Simulation summary

an isolated slab with 8 metal-atom layers built from bulk P21/c ZrO<sub>2</sub> in the (011) orientation (with 1 H2O taken up on each face per 38 Å² cell) was studied in r2SCAN+rVV10 (remark: not checked against measurements), where its mean bond length in cation layer 1 (counted from the surface, mean of both faces) equals 2.099 Å, its mean bond length in cation layer 2 (counted from the surface, mean of both faces) equals 2.140 Å, its mean bond length in cation layer 3 (counted from the surface, mean of both faces) equals 2.140 Å and its mean bond length in cation layer 4 (counted from the surface, mean of both faces) equals 2.141 Å. Within r2SCAN with half a core hole, an O atom (neighbours Ga at 1.84 Å (which has 4 O), Ga at 1.84 Å (4 O), In at 2.18 Å (5 O)) in low-density a-InGaZnO<sub>4</sub> model with ρ = 4.75 g·cm⁻³ (defect-free, quenched sample 2, 1 eV broadening, energy scale calibrated to ZnO's measured peak) (remark: such values missed their lab check; a learned potential made the glass) is found to have an onset of the O K-edge absorption (where the cross-section reaches 0.25 Mb) of 532.10 eV, a centroid of the O K-edge absorption (over 528 to 548 eV) of 539.20 eV, a peak energy of the O K-edge absorption (1st of 2 peaks) of 538.0 eV and a peak energy of the O K-edge absorption (2nd of 2 peaks) of 540.9 eV. a two-atom system of uncharged Ga and Kr in free space (lowest electronic state found, relative to the separate atoms) was studied in scalar-relativistic LDA (remark: not checked against measurements), where its interaction energy (1.2 Å apart) equals 56.09 eV, its interaction energy (1.3 Å apart) equals 37.88 eV, its interaction energy (1.4 Å apart) equals 25.69 eV, its interaction energy (1.5 Å apart) equals 17.48 eV, its interaction energy (1.6 Å apart) equals 11.94 eV and its interaction energy (1.8 Å apart) equals 5.619 eV. Within ωB97M-V//ωB97X-D3(BJ), dissociative electron attachment to gas-phase SiF<sub>3</sub>O yielding SiF<sub>3</sub>⁻ + O (remark: not checked against measurements) is found to have a thermochemical threshold energy at 0 K of 2.47 eV. Within r2SCAN ΔSCF on r2SCAN+rVV10 geometries, a Hf atom (in C12H33HfN4; bonded to 4 N, and to O of the surface) of reacted Hf(NEtMe)4 (turned into C12H33HfN4 (with H from the slab, on O)) on amorphous Al2O3 with 7.2 OH per nm² (coverage 0.45 per nm²) (remark: its lab check passed, but had no case like this; one small patch, and a learned potential made the glass; the surface is metastable, as it has a lower form; its calibration, in a metal, may not carry over; other products may be lower; less sure for a transition metal in a compound) is found to have a core-level Hf 4f7/2 binding energy (from the vacuum level of the adsorbate-free surface, calibrated to one measured line) of 20.76 eV. Within HISS, hydrogen interstitial defect in amorphous In-Ga-Zn oxide of metal composition In:Ga:Zn = 2:1:2 (161-atom sample no. 4, Fermi level at the conduction band minimum, against ½H2) (remark: a learned potential made the glass; not checked against measurements; includes a lasting rearrangement of the glass) is found to have a formation energy at the most stable site (charge -1, as a hydroxyl beside two trapped electrons) of -0.35 eV. A N<sub>i</sub> center in InAs (with the pure elements as reservoirs) was studied in r2SCAN+rVV10 with HSE06 band edges (remark: a lower state may be missing; not checked against measurements), where its formation energy with Fermi level in mid gap equals 2.88 eV and its most stable charge with Fermi level in mid gap equals 1 e. NH<sub>2</sub>NH* → NH<sub>2</sub>N* + H* on Rh(111) was studied in optB88-vdW//rev-vdW-DF2 (remark: not checked against measurements), where its reaction energy (each species adsorbed separately) equals -0.01 eV.